{"compound": "OsAl", "space_group": "Pm-3m", "system": "Pd migration by the vacancy mechanism, on Os's site, paired with a vacancy of Os", "method": "optB86b-vdW on r²SCAN geometries", "remark": "the same calculation in r2SCAN missed its lab check; an upper bound", "Q at fixed vacancy concentration [eV]": 2.75}
{"compound": "TaN", "space_group": "P-6m2", "system": "Ir migration by the vacancy mechanism, on Ta's site, paired with a vacancy of Ta", "method": "optB86b-vdW on r²SCAN geometries", "remark": "the same calculation in r2SCAN missed its lab check; may not be converged with the cell's size", "Q at fixed vacancy concentration [eV]": 2.33}